DFT results

## Pd2SiGe2 (space group #160)
PET-OMat-S (machine-learned potential) results
formation energy from the elements: 0.1 eV/atom